DFT results

PBEsol gives MoSi2-type ZnTi₂ an energy of formation of -0.16 eV per atom. Experiment gives NbO2 (P42/mnm) a formation enthalpy of -797 kJ/mol (rutile type). RPA@r²SCAN gives rutile NbO₂ an energy of formation of -2.62 eV per atom. MACE-MPA-0 (machine-learned potential) predicts that PbIr₃Ca₂ [R-3m] has an energy of formation of -0.28 eV per atom. PBEsol gives CoNbSi [Pnma] an energy of formation of -0.81 eV per atom. PET-OMat-S+D3(BJ) (machine-learned potential) predicts that CuAgP2N4 [P2221] (2 + 2 superlattice) has an energy of formation of -0.20 eV per atom. HSE06+D3(BJ) gives Sn4S5Se2Te [P3m1] (remark: doubtful: it includes the strain energy of another functional's geometry) an energy of formation of -0.45 eV per atom. HSE06 predicts that Ca2Pd4SnGeSi2 [P4mm] (2 + 2 superlattice) has an energy of formation of -0.81 eV per atom. PBEsol predicts that Co₃RuTaTi [R3m] has an energy of formation of -0.26 eV per atom. RPA@r²SCAN predicts that GaPt₂V [P6₃/mmc] (remark: doubtful: it includes the strain energy of another functional's geometry) has an energy of formation of -0.47 eV per atom. PBEsol predicts that Ni₂IrCoHf₂Si₆ [R3m] (superlattice period 2 + 2) has an energy of formation of -0.61 eV per atom. LDA predicts that ordered Ba₀.₅Ca₀.₅Si₂ [P6/mmm] (superlattice period 1 + 1) has an energy of formation of -0.42 eV per atom. MS-PBEl predicts that LaAsTe [Pnma] has an energy of formation of -1.33 eV per atom.